Within DFT (r2SCAN), an O atom (neighbours Zn at 1.86 Å (which has 3 O), Ga at 1.93 Å (4 O), Ga at 1.98 Å (5 O); 3.73 Å from the defect) at an O vacancy (charge +2; the missing O was bonded to 2 In and 1 Zn; nearest metals In at 2.5 Å, Zn at 2.6 Å, In at 2.7 Å, Ga at 3.3 Å and Ga at 3.6 Å) in a-InGaZnO4 (low density, 4.75 g/cc) (remark: such values missed their lab check; a learned potential made the glass; the structure isn't a minimum in HSE06; includes a lasting rearrangement of the glass) is found to have a quadrupole coupling C_Q of ¹⁷O of 4.67 MHz and a field-gradient asymmetry η of 0.29.